Computed values

We ran r2SCAN on r2SCAN+rVV10 geometries on a C atom (bonded to H, 2 C and Ru; one of 4 alike) of intact adsorbed Ru(EtCp)2 on bare monoclinic-phase HfO2 (001) substrate (at a coverage of 0.95/nm²) (remark: the surface is metastable, as it has a lower form; partly dissociated, with a bond stretched by over 18%; a bond of the surface opens) and found that its ground-state q_Bader(C) is -0.04 e, its atoms-in-molecules (AIM) charge on C with the core vacancy present and its charge counted is -1.19 e, its number of electrons gained by the adsorbate on core-hole formation from Bader analysis, which overestimates the charge transfer is 0.23 and its range (max − min) of C 1s shifts over like atoms in the initial-state approximation is 0.19 eV. We ran r2SCAN on r2SCAN+rVV10 geometries on a C atom (in a molecule with no bond to the surface; bonded to H, 2 C and Zr; one of 5 alike) of intact adsorbed ZrCp(NMe2)3 on hydroxylated α-Al2O3 (0001) facet with bridge-bonded OH at a surface concentration of 15.3/nm² (at a coverage of 0.73/nm²) and found that its ground-state q_Bader(C) is -0.22 e, its atoms-in-molecules (AIM) charge on C with the core vacancy present and its charge counted is -1.28 e, its number of electrons gained by the adsorbate on core-hole formation from Bader analysis, which overestimates the charge transfer is 0.06 and its range (max − min) of C 1s shifts over like atoms in the initial-state approximation is 0.26 eV. We ran r2SCAN on r2SCAN+rVV10 geometries on a C atom (in a molecule with no bond to the surface; bonded to 2 H and 2 C; one of 2 alike) of intact adsorbed BuPO3H2 on (101) surface of α-cristobalite SiO2 bearing 2.4 trimethylsiloxy and 2.4 OH groups per square nanometer (at a coverage of 0.61/nm²) (remark: one of several forms of this termination) and found that its ground-state q_Bader(C) is 0.03 e, its atoms-in-molecules (AIM) charge on C with the core vacancy present and its charge counted is -1.07 e, its number of electrons gained by the adsorbate on core-hole formation from Bader analysis, which overestimates the charge transfer is 0.05 and its range (max − min) of C 1s shifts over like atoms in the initial-state approximation is 0.11 eV. When a C atom (in C4H12N2Sb; bonded to 3 H and N; one of 4 alike) of the adsorbed product of the step Si-H* + Sb(NMe2)3 → Si-Sb(NMe2)2* + HNMe2 on Si(100)-(2×1), with one H on each dimer atom (coverage 0.85 per nm²) is calculated with r2SCAN on r2SCAN+rVV10 geometries (remark: the product may have lower forms), the ground-state q_Bader(C) is 0.39 e and the range (max − min) of C 1s shifts over like atoms in the initial-state approximation is 0.05 eV.